Computed values

According to r²SCAN, V_O near the SiO2/4H-SiC interface, polar (0001) and (000-1) faces (2.6 Å into the amorphous SiO2 from interface 1, the Si face, (0001), of 4H-SiC against SiO2) (remark: one site in one model; a metastable level in HSE06; the carrier is trapped on other atoms nearby; the same calculation in HSE06 missed its lab check) has a (+2/+1) charge transition level above the VBM of 4H-SiC of 0.61 eV.